Calculated properties

Task: estimate the r²SCAN result for rhombohedral Al₂(CN₂)₃ (space group #167).
Answer: magnetic moment 0.00 μB per atom